Computed values

Cs2BaCo2O6 (space group C2/m)
functional: HSE06 hybrid DFT
calculated least direct gap: 2.47 eV